Calculated properties

With r²SCAN+rVV10, we obtain for one Sr adatom on freestanding monolayer h-BN with a ring vacancy of six atoms whose 6 edge atoms each bear one H (remark: this method missed its lab check) a maximum binding energy over all sites, relative to the free atom (positive = bound) of 0.27 eV, an energy of the transition state for crossing the sheet, with the free atom as zero of 1.15 eV, a formation energy at the most stable site, referenced to bulk Sr of 1.71 eV, a transition-state energy for passing through the sheet, relative to bulk Sr of 3.13 eV, an energy of the lowest-energy site referenced to the adatom on the pristine sheet of -0.05 eV and a transition-state energy for passing through the sheet, relative to an adatom on the pristine sheet of 1.37 eV.
With HSE06 on r²SCAN geometries, we obtain for an O atom (bonded to 1 Ga and 3 Zn at 1.91 to 2.13 Å) in amorphous In-Ga-Zn-O (In:Ga:Zn = 1:1:4) (defect-free, quenched sample 4) (remark: such values missed their lab check; a learned potential made the glass) a ¹⁷O QCC (C_Q) of 3.13 MHz.